crystal & symmetry & method & theoretical E$_{g}$^dir [eV] & theoretical E$_{g}$ (with SOC) [eV] \\
\hline
C$_{6}$H$_{5}$AsN$_{2}$S$_{2}$ & P-1 & HSE06 & 2.23 & 2.20 \\